Simulation summary

transition-state theory on optB88-vdW//r²SCAN+rVV10 gives the reaction HfCl4 → HfCl3* + Cl* at a full inhibitor layer of 1,3-diisopropylimidazol-2-ylidene (bound by IiPr → C9H15N2* + ½ H2; 1.3 per nm²), less one molecule per cell, on clean W(110) (A = 1.48 nm², P = 10 Pa) (remark: not checked against measurements; from a constrained structure, not a true saddle; the product can fall back, so it assumes a further step that takes 1 s; with estimated vibrations) a log10(net TOF / s⁻¹) at 150 °C, without competing reactions of -6.1, a log10(net TOF / s⁻¹) at 250 °C, without competing reactions of -4.9 and a log10(net TOF / s⁻¹) at 350 °C, without competing reactions of -4.0.
B3LYP-D4/C-PCM with no outer waters predicts that [Ba(NO3)(H2O)8]⁺(aq) (distorted capped square antiprismatic, singlet, ligand bound by 1 O; ligand, in any protonation state: nitrate) has an O–H distance for the bond involving the most positive hydrogen atom of 0.970 angstrom, a ZPE of 529.5 kJ mol⁻¹ and a CN_Ba of 9.
PBEsol gives brittle cleavage along a (0001) sheet of Te solutes occupying Co lattice sites in Co (P6_3/mmc) (1 Te per 4 primitive in-plane unit cells (planar density 4.78 × 10¹⁴ cm⁻²), electrically neutral cell, cleaved between layers initially 1.98 Å apart, Te on the relaxed fracture surface) a QTAIM atomic charge q(Te) of -0.14 e, a d_min(Te-Co) of 2.664 angstrom, a height h_Te above the highest host surface atom of 1.03 angstrom and a Te magnetic moment of 0.04 Bohr magnetons.
TASK on r²SCAN geometries predicts that B-doped Ge (Fd-3m, 6.8×10²⁰ cm⁻³, 1.56 at.% substitutional B) (neutral dopants in a periodic supercell, undoped r2SCAN lattice parameters, without SOC, CBM taken at L) (remark: not checked against measurements) has a Fermi level position below the VBM in a rigid-band model of the undoped host with the same number of holes of 0.361 eV and a g(EF) of the undoped host in the rigid-band model at equal hole concentration of 3.1e+21 per eV per cm³.
ωB97M-V//r²SCAN+rVV10 gives BCl3 adsorbed on bare β-Si3N4(0001) (coverage 0.67 per nm², reacted: split into BCl2 (on N and Si) and Cl (on Si), 1 B-Cl bond opened) (remark: not checked against measurements; the surface is metastable, as it has a lower form; other products may be lower) a reaction energy for chemisorption from the gas, with reaction at the surface (negative = exothermic) of -4.51 eV.
HSE06 (relaxed in HSE06) predicts that the O2 interstitial in amorphous Ga-Zn oxide with a cation ratio of Ga:Zn = 2:1 (at a void-edge site hosting molecular O2 (S = 1) at q = 0, one O coordinated to Zn at 2.49 Å and the other to no metal) (remark: a learned potential made the glass; not checked against measurements, and a related check on crystals missed; one site in one model) has a trap depth Ec − Et (0/2-) of 1.56 eV, a trap depth Ec − Et (0/-) of 1.67 eV and a trap depth Ec − Et (-/2-) of 1.45 eV.
r2SCAN predicts that a suspended 0.81 nm diameter [010]-oriented nanowire of TiSi2 (Fddd) (a shortest and c longest, Ti10Si20 per period, 30 atoms in total) (remark: partly reconstructed from the ideal cut; magnetic here, unlike the bulk, perhaps spuriously) has an average bond length change upon relaxation from the ideal cut of -1.1 % and a max. NW cross-sectional width (nucleus to nucleus) of 7.5 angstrom.
ωB97M-V//ωB97X-D3(BJ) predicts that the gas-phase dissociative electron attachment e⁻ + ReO2Br → ReOBr + O⁻ (remark: not checked against measurements) has a thermochemical onset at 0 K of 5.14 eV.
optB88-vdW//r²SCAN+rVV10 predicts that a full inhibitor layer of methanethiol (bound by MeSH + OH* → CH3S* + H2O) on a-Al2O3 with an OH site density of 7.2 sites/nm² (grafting density 4.5 molecules/nm², 1.11 nm² simulation cell) (remark: r2SCAN+rVV10 missed its lab check on layers' densities and losses; one patch of a glass that a learned potential made; the full layer is unfavourable at 200 °C and 100 Pa; the slab has a lower form) has an average reaction energy per molecule of 0.21 eV and a reaction energy for re-adsorption of the most weakly bound molecule of 0.19 eV.
LAK on r²SCAN geometries gives an In atom (neighbours O at 2.12, 2.13, 2.13, 2.16 and 2.23 Å; nearest metal Ga at 3.11 Å; 5.22 Å from the defect) at an O vacancy (charge +1; the missing O was bonded to 1 In, 1 Ga and 1 Zn; nearest metals In at 2.0 Å, Zn at 2.0 Å, Ga at 2.6 Å, Ga at 3.2 Å and In at 3.8 Å) in amorphous InGaZnO4 (cooled at 3 K/ps) (remark: not checked against measurements; a learned potential made the glass; it may ionize in a larger cell; the isotropic part lacks core polarization; this form is never the stable one in HSE06) a ¹¹⁵In isotropic hyperfine coupling constant of 83.0 MHz, a smallest-magnitude principal value of the ¹¹⁵In hyperfine tensor of 82.0 MHz, a principal value of A(¹¹⁵In) with the second-largest magnitude of 82.0 MHz and a ¹¹⁵In hyperfine coupling tensor principal component (largest in magnitude) of 84.0 MHz.
r²SCAN with HSE06 band edges gives the Zn interstitial in Si (remark: a lower state may be missing; a charge may not be stable) a trap level Et − Ev (2+/+) of 0.27 eV and a trap depth Ec − Et (2+/+) of 0.87 eV.
PBEsol (partly with r²SCAN force constants) + T-matrix and Boltzmann transport gives As on Al's site in AlSb (F-43m) (neutral, 1e20 defects/cm³, 300 K, relaxation-time approximation) (remark: the same calculation in r2SCAN missed its lab check; from a small supercell, whose images affect the defect strongly) a frequency up to which the spectral thermal conductivity integrates to 50% of κ_lat of 1.2 THz and a phonon MFP at 50% thermal conductivity accumulation of 160 nm.
rev-vdW-DF2 gives the surface reaction CCHCH2CCCH2CH2CHO* + O* ⟶ CCHCH2CCCH2CH2CO* + OH* on the Ir(211) slab (remark: this method missed its lab check) an Ea relative to separately adsorbed reactants of 1.75 eV.
RPBE//rev-vdW-DF2 gives SiClN(CH3)2* dissociation to SiN(CH3)2* and Cl* on Mo/Si-terminated t-MoSi2(110) (remark: not checked against measurements) a reaction energy with each species adsorbed separately of 0.09 eV.
r2SCAN predicts that a Bi-on-Zr substitution in monoclinic ZrO2 (in the q = +1 charge state) has a Q_Zr (Bader, single atom at r = 3.6 Å from the defect centre) of 2.66 e and a Q_O (Bader, single atom at r = 4.5 Å from the defect centre) of -1.34 e.
HSE06 gives interstitial H in amorphous In-Ga-Zn oxide (In:Ga:Zn = 5:1:6) (remark: a learned potential made the glass; not checked against measurements; in r2SCAN it would probably ionise first at some sites) a σ(Ea,min) over sites for a single metal-to-metal H hop, q = -1 of 0.37 eV.